DFT results

Calculations on the reaction Ta-O + NH3 → Ta-NH2 + H-O of one molecule with one Ta-O bond in a-Ta2O5 (at one 2.07 Å bond picked as typical, with the attacked Ta bonded to 6 O, and the leaving O to 3 Ta at angles of 106° and 106° to the bond, in the product) with r²SCAN+rVV10 (remark: a learned potential made the glass; other bonds change too; the attacked bond doesn't fully break) yield a r(Ta_attacked–O_leaving) of 2.25 Å, a distance between the attacked Ta and the N of the molecule of 2.18 Å, a separation of the migrating hydrogen from the molecule-derived nitrogen of 3.63 Å and an internuclear distance r from the migrating H to the leaving-group O of 0.98 Å.